{"compound": "high-temperature hexagonal barium aluminum oxide", "system": "Zr substituting for Al, 1 in 12", "method": "DFT (LDA)", "total spin moment per cell [μ_B]": 0.926, "maximum local spin moment [μ_B]": 0.289}